* ordered Sn₀.₅Si₀.₅O₂(1 0 0) slab in P-42₁m, thickness t = 11.3 Å: DFT-PBEsol ionization potential 7.46 eV
* ordered InSe₀.₅S₀.₅ in Cm, 2D slab, 1 layer thick: PBE+D3(BJ) (remark: doubtful) ionization potential 6.22 eV